DFT results

compound  space group  functional  atomic volume [A^3/atom]
UNpWB6  Pbam  DFT-r2SCAN  10.9
elpasolite Cs2NaLaCl6  Fm-3m  r²SCAN+rVV10  32.3
Ba2LaGaS5  Ima2  r²SCAN+rVV10  25.4
Fe4Ni5Ge3  Imm2  DFT-r2SCAN  11.7